Simulation summary

r2SCAN meta-GGA predicts that Ge at the Σ5 (001) twist grain boundary in fcc Cu (substituting for Cu 1.1 Å from the boundary plane, one solute atom per 0.64 nm²) (remark: this method missed its lab check) has a segregation energy relative to a substitutional site in bulk Cu (negative = favorable segregation) of -0.25 eV.